DFT results

At the OFR2 level, PbCdSTe (R3m, rhombohedral) (remark: doubtful: the gap is so narrow that the bands may be inverted) shows a me* of 0.18 m₀.
According to PBEsol+D3, SnF4 (C2/c) has a me* of 0.51 m₀.